Computed values

crystal & system & functional & min. Si-Co bond distance [Å] & largest bond length d(Si–Co) [Å] & minimum bond distance r$_{min}$(Si–Si) [Å] & length of the longest silicon–silicon bond [Å] & Si–N bond length to the adsorbate [Å] \\
\hline
clean Si-Co-Si trilayer-terminated CoSi$_{2}$(111) & surface Si atom (bonded to 3 Co and 3 Si, and to N of the adsorbate; 0.1 Å below the adsorbate-free surface's top heavy atom) beside intact adsorbed pyridine, adsorbed at a surface density of 0.91 × 10¹⁴ per cm² & r²SCAN+rVV10 & 2.27 & 2.29 & 2.58 & 2.59 & 1.92 \\